First-principles data

Compound & Case & Method & Remark & Vacancy-mediated migration barrier into an adjacent Ru vacancy [eV] \\
\hline
P_Ru substitutional defect in amorphous Ru$_{80}$P$_{20}$ & mean across local environments, one per site & PBEsol on r²SCAN geometries & not checked against measurements; a learned potential made the glass; some hops end in hardly any well; sites were chosen for an easy hop of the host's atom & 0.52 \\